With one-shot HSE06 on r²SCAN+rVV10 orbitals and geometries, we obtain for a free-standing (10-10) film of 3 cation layers cut from α (corundum, R-3c) Ga2O3 (indexed on a 5.0 × 5.0 × 13.4 Å cell, bare) (remark: not checked against measurements; the film left that phase as it relaxed, and what it became depends on the search) a surface excess energy per unit area relative to the parent crystal, averaged over both sides of 1.136 J/m^2 and an energy above bulk β (C2/m) of 864.9 meV per cation.
Calculations on a free-standing (001) film of 6 cation layers cut from polar orthorhombic (Pca21) ZrO2 (polar axis c, with 1 H2O taken up on each face per 27 Å² cell, faces named by its polarization as cut) with HSE06 on r²SCAN+rVV10 geometries (remark: not checked against measurements; the film left that phase as it relaxed, and what it became depends on the search) yield a slab energy in excess of the bulk crystal and free H2O at 0 K, divided by the total area of both surfaces of 0.385 J/m^2.
Calculations on a free-standing (001) film of 6 cation layers cut from polar orthorhombic (Pca21) HfO2 (polar axis c, at -3% biaxial strain, bare, faces named by its polarization as cut) with HSE06 on r²SCAN+rVV10 geometries (remark: not checked against measurements; the film left that phase as it relaxed, and what it became depends on the search) yield a (E_slab − N·E_bulk)/(2A), with E_bulk at the same strain as the slab of 1.207 J/m^2 and a total energy referenced to the zero-strain bulk monoclinic phase (space group P21/c) of 485.5 meV per cation.
With PBEsol on r²SCAN+rVV10 geometries, we obtain for a free-standing (111) film of 5 cation layers cut from polar orthorhombic (Pca21) Hf0.5Zr0.5O2 (polar axis c, Hf and Zr in alternate planes, with 1 × (O²⁻ added on the positive face and O²⁻ taken off on the negative face) per 45 Å² cell) (remark: not checked against measurements; includes the effect of the field from its faces' net charge) a surface excess energy per unit area relative to the parent crystal, averaged over both sides of 1.351 J/m^2, a relative energy with the bulk monoclinic (P21/c) phase set to zero of 438.0 meV per cation and a reaction energy ΔE_r for placing charges on the bare slab's two surfaces (per pair, exothermic if negative) of 0.006 eV.